Formula & Space group & Case & Method & Remark & Result & experimental value \\
\hline
H3KMn & Pm-3m, cubic & - & PBEsol & - & ΔEf 0.0 eV per atom & - \\
MoNb & Cmmm, orthorhombic & +3% biaxial strain in the (100) plane & PBEsol & - & longest Nb–X distance (X = first-shell neighbor) 2.815 Å; relative change in the (100) interplanar spacing -2.199 % & - \\
NiRu & Pmm2, orthorhombic & - & PET-OMat-S (machine-learned potential) & - & ΔEf 0.1 eV per atom & - \\
CuPt-ordered InP0.5As0.5 & - & +2% biaxial strain in the (0001) plane & MACE-MPA-0 (machine-learned potential) & - & volume 29 Å³ per atom & - \\
AlCoMoTi & Pmmm, orthorhombic & +3% biaxial strain in the (010) plane & EAM (force field) & doubtful: it relaxed to a cell whose proportions differ from the given one's by over 8% & volume 16 Å³ per atom & - \\
Bi & C2/m & - & WC & doubtful & mean Fermi velocity ⟨vF⟩ 11.68 10⁵ m/s & - \\
molybdenum disulfide & - & 2D slab, +0.8% uniaxial strain in its plane, at right angles to a shortest lattice vector & PBEsol & - & computed direct gap Eg,dir 1.779 eV & - \\
LaLu2O6Y & Pm, monoclinic & +2% uniaxial strain along [100], other dimensions held & PBEsol & - & average electron effective mass 0.56 m₀ & - \\
CoFe2Ni4Pt & Pmmm, orthorhombic & +2.25% shear strain between [100] and [010] & PBEsol & - & average nearest-neighbor distance ⟨dNN⟩ 2.458 Å; min. Pt–1NN distance 2.501 Å; longest Pt–X distance (X = first-shell neighbor) 2.583 Å & - \\
AgAl2SbSn2 & P-6m2, hexagonal & on the lattice of SbAgSn2In2 & PBE & doubtful: the k-mesh, or the interpolation on it, may be too coarse & DOS within ~0.2 eV of EF 0.401 states/eV per atom & - \\
antimony sulfoiodide & Pnma, orthorhombic & +1.5% shear strain between [010] and [100] & LDA & - & energy difference ΔE with respect to the unstrained lattice 0.266 meV per atom; shearing stress 0.204 GPa & - \\
manganese diselenide & Fd-3m, cubic & on the lattice of MnS2 & HSE06 & - & net magnetization 1.0 μB per atom & MnSe2 (P-3m1): saturation moment per atom 1.3 μB (monolayer, film, approximate, MBE-grown on GaSe-seeded GaAs) \\